{"formula": "AlCr(BO3)2", "sg": "No. 148", "case": "temperature: 300, mass of: Al, mass: 58.9", "xc": "Boltzmann equation in r2SCAN+U, with Al's mass set to 58.9", "mean width of the phonons, as a share of their frequency, at 300 K by the Boltzmann equation in r2SCAN+U, with one element's mass changed [%]": 0.65, "share of the lattice thermal conductivity that is tunnelling between modes at 300 K by the Boltzmann equation in r2SCAN+U, with one element's mass changed [%]": 0.94, "share of the heat-carrying phonons' scattering that is by four-phonon collisions at 300 K by the Boltzmann equation in r2SCAN+U, with one element's mass changed [%]": 2.2, "free path beyond which half of the heat is carried at 300 K by the Boltzmann equation in r2SCAN+U, with one element's mass changed [nm]": 74.9}